First-principles data

| Formula | Case | Functional | Remark | log10 prefactor (s⁻¹, incl. ZPE term, 25 °C) | Common logarithm of the rate constant in s⁻¹ at T = 400 °C, given a molecule neighboring the bond | Base-10 logarithm of the per-bond reaction rate in s⁻¹ under equilibrium with the gas phase (p = 1 bar, T = 400 °C) | log10 prefactor (s⁻¹, incl. ZPE term, 400 °C) | Common logarithm of the rate constant in s⁻¹ at T = 900 °C, given a molecule neighboring the bond | Base-10 logarithm of the per-bond reaction rate in s⁻¹ under equilibrium with the gas phase (p = 1 bar, T = 900 °C) |
|---|---|---|---|---|---|---|---|---|---|
| organosilicate glass (SiCOH) with CH2 as a quarter of its bridges (modelled as Si32C16O48H32) | reaction Si-O + NH3 → Si-NH2 + H-O of one molecule with one Si-O bond, at one 1.62 Å bond picked for a low transition state, with the attacked Si bonded to 4 O, and the leaving O to 2 Si at an angle of 135° to the bond | transition-state theory on r²SCAN+rVV10 | not checked against measurements; the glass is a bond-switching model; no tunnelling or back reaction | 14.3 | 3.1 | -4.0 | 13.4 | 7.2 | 0.0 |